Relaxed structures from a DFT study of a free-standing 0.43 nm thick (10-10) film of Cu2Al3 (P-3m1); 4 atomic layers, both faces Al-terminated

They can include metastable forms, forms that only their symmetry keeps from distorting, and reference structures, such as a clean host or a free molecule. Many lattices were held, and may come from another functional.

A film (4 Al and 2 Cu atoms), relaxed in PBEsol:
6
Lattice="4.0963 0 0 0 4.9895 0 0 0 18.5" pbc="T T F"
Al 2.048 4.976 7.482
Cu 0 4.241 8.599
Al 0 1.765 8.653
Al 2.048 3.225 9.847
Cu 2.048 0.748 9.901
Al 0 0.013 11.018

A film (4 Al and 2 Cu atoms), relaxed in r2SCAN:
6
Lattice="4.0963 0 0 0 4.9895 0 0 0 18.5" pbc="T T F"
Al 2.048 0.066 7.502
Cu 0 4.225 8.538
Al 0 1.747 8.694
Al 2.048 3.242 9.806
Cu 2.048 0.764 9.962
Al 0 4.924 10.998
